Computed values

Compound  Symmetry  Method  Result
orthorhombic KSbF4  Pmmn  r2SCAN meta-GGA  bulk modulus 20 GPa
orthorhombic ordered Nb3In0.75Ga0.25  Pmmm  r2SCAN meta-GGA  unscreened plasma energy of free electrons 3.18 eV; least unscreened plasma energy over polarisations 3.06 eV; lowest plasmon 18.88 eV; plasmonic quality −ε1/ε2 at 633 nm 0.13; sunlight absorbed by an opaque piece 37 %; daylight through a 10 nm film 19 %
orthorhombic Nb5Ru6Au  Immm  r2SCAN meta-GGA  interband ε2 (3 eV) 32; interband ε2 (5 eV) 13
cubic Ca6Zn16N  Im-3m  r2SCAN meta-GGA  colour CIELAB (L*) 86; colour CIELAB (a*) 0.00; colour CIELAB (b*) 0.00; colour CIELAB (C*) 0.00